We ran harmonic transition-state theory on optB88-vdW//rev-vdW-DF2 on Ru(dmbd)(CO)₃(ads) → Ru(CH₃C(CH₂)C(CH₂)CH₂)(CO)₃(ads) + H(ads) on Ru(101̄5) bearing 5.9 CO per square nanometre (1.69 nm² cell, dmbd: 2,3-dimethylbutadiene) (remark: the same calculation in rev-vdW-DF2 missed its lab check on clean surfaces' barriers; any barrier to entering the layer is left out; may be too fast, as any rise to the separated fragments isn't counted) and found that its log10 of the unblocked reaction probability per gas-surface encounter at 300 °C (no blocking by the layer) is 0.0.

When the elementary step RhCl(CO)₂* → RhCl(CO)* + CO* on Rh(211) at an O precoverage of 7.5 nm⁻² (in-plane cell area 1.07 nm²) is calculated with harmonic transition-state theory on r²SCAN+rVV10//rev-vdW-DF2 (remark: the same calculation in rev-vdW-DF2 missed its lab check on clean surfaces' barriers; the barrier may be too high, as the path starts above the reactants' lowest state; the layer rearranges into a higher form than its reference, and a lower one may exist; the slab's lower magnetic state isn't used; may be too fast, as any rise to the separated fragments isn't counted), the log10 of the unblocked reaction probability per gas-surface encounter at 300 °C (no blocking by the layer) is 0.0.